r2SCAN run on SiC (carborundum) (space group F-43m), 90° Shockley partials, Burgers vector 1/6⟨112⟩, line along ⟨110⟩, glide plane (111), core structure: glide set, with the double-period reconstruction, dipole array with cores 15 Å apart (remark: not checked against measurements) finished: d_min(Si-C) at the Si core = 1.84 Å, max. Si-C bond length, Si core = 2.04 Å, d(Si-Si) at the Si core = 2.34 Å